Simulation summary

Compound, Space group, Method, Result
Pd9Mg2Y, R-3m, DFT-r2SCAN, states at the Fermi level per eV per atom of its element (Y 4d) 0.43; states at the Fermi level per eV per atom of its element (Pd 4d) 0.78
Ti6Ge2Si, P-62m, DFT-r2SCAN, states at the Fermi level 0.47 per eV per atom
MoWFe2Ba4O12, C2, r2SCAN+U, mean electron effective mass 2.00 electron masses
Rb4Au3Cd, Pmm2, DFT-r2SCAN, reflectance (450 nm) 32 %; reflectance (550 nm) 31 %; reflectance (633 nm) 27 %; reflectance (650 nm) 27 %
Y6N3SeS2, C2/m, DFT-r2SCAN, reflectance (450 nm) 12 %; reflectance (550 nm) 21 %; reflectance (633 nm) 45 %; reflectance (650 nm) 48 %
Cm2BrCl5, Pm, r2SCAN+rVV10, "band centre from the valence band top (filled shells, Cl 3p) -1.86 eV"
GaNi5Si, P4/mmm, DFT-r2SCAN, mean Bader basin volume (Ni) 11.8 Å³; mean Bader basin volume (Ga) 11.3 Å³; mean Bader basin volume (Si) 10.4 Å³
ThMnRbSe3, Cmcm, DFT-HSE06, calculated band gap 0.0 eV